Simulation summary

Formula	Space group	Case	Method	Result
ZrCu3NiGa	R3m	-	DFT (PBEsol)	shear sound speed (polycrystalline) 2.616 km s⁻¹; θD from elastic constants 369.7 K
AcAgOSe	P4/nmm, #129	(110) plane strained biaxially by +1.5%	r²SCAN+D3(BJ)	softest optical mode frequency at q = 0 (negative if unstable) 40.13 cm⁻¹; mean electronic dielectric constant ε∞ 6.349; mean long-wavelength refractive index 2.520
OsHBr6	C2/m	at 2 GPa	r²SCAN+SOC	max. atomic spin moment ms 1.664 Bohr magnetons; largest orbital moment magnitude on any atom 0.030 Bohr magnetons
CaLa2AuAl3Ge2	Amm2, #38	-	DFT (PBEsol)	E_f -0.70 eV per atom